Computed values

Calculations on Mo(CO)6 adsorbed on a full inhibitor layer of methanethiol (bound by MeSH → CH3S* + ½ H2; 6.2 per nm²) on bare TiN(100) (1.78 nm² cell) with transition-state theory on optB88-vdW//r2SCAN+rVV10 (remark: not checked against measurements; with estimated vibrations) yield a log10 of the molecular desorption rate constant in s⁻¹ at 150 °C of 11.6 and a log10 of the molecular desorption rate constant in s⁻¹ at 250 °C of 12.6.
With transition-state theory on rev-vdW-DF2//r2SCAN+rVV10, we obtain for tricarbonyl(trimethylenemethane)ruthenium adsorbed on a full inhibitor layer of (tert-butyl)(dimethylamino)dimethylsilane (bound by SiMe2(tBu)(NMe2) + H* → SiC6H15* + C2H7N; 0.7 per nm²) on methylated a-SiO2 (SiOCH model) with 2.8 Si-CH3 and 1.4 OH per nm² (A = 1.45 nm² per cell) (remark: not checked against measurements; one patch of a glass that a learned potential made; the slab may have a lower form; with estimated vibrations) a log10 of the molecular desorption rate constant in s⁻¹ at 150 °C of 12.7.
With transition-state theory on rev-vdW-DF2//r2SCAN+rVV10, we obtain for (cyclopentadienyl)tris(dimethylamido)hafnium adsorbed on a full inhibitor layer of octylphosphonic acid (bound by OctPO3H2 + OH* → PC8H17O3* + H* + H2O; 5.0 per nm²), less one molecule per cell, on amorphous HfO2 with 6.7 OH per nm² (1.19 nm² cell) (remark: not checked against measurements; one patch of a glass that a learned potential made; the reference layer relaxed to a lower form; with estimated vibrations) a log10 of the molecular desorption rate constant in s⁻¹ at 150 °C of 11.8.